crystal & space group & system & theory & remark & result \\
\hline
ordered Hf$_{0.5}$Zr$_{0.5}$O$_2$ & Pc, no. 7 & Sb substitutional on Hf (Sb$_{Hf}$), polar orthorhombic phase, Hf and Zr in alternate (001) planes, charge -1 & r²SCAN & such values missed their lab check, which had only other elements & defect-induced change in the 3d binding energy of one zirconium atom 4.0 Å from the center of the defect (initial-state model, relative to the perfect crystal) -0.26 eV \\
baddeleyite (zirconium oxide) & - & S substitutional on O (S$_{O}$), charge +2, on the O site with 3 Zr at 2.05 to 2.16 Å & r²SCAN & such values missed their lab check, which had only other elements & Zr 3d binding energy shift from the defect-free crystal in the initial-state approximation, for one atom 2.3 Å from the defect centre (lower value of 2 site types at this distance) 0.34 eV; initial-state ΔE$_B$(Zr 3d) w.r.t. perfect crystal (one atom at r = 2.3 Å from defect center, higher-valued of 2 site types at this r) 0.42 eV; defect-induced change in the 3d binding energy of one zirconium atom 2.8 Å from the center of the defect (initial-state model, relative to the perfect crystal) 0.46 eV; defect-induced change in the 3d binding energy of one zirconium atom 3.2 Å from the center of the defect (initial-state model, relative to the perfect crystal) 0.47 eV \\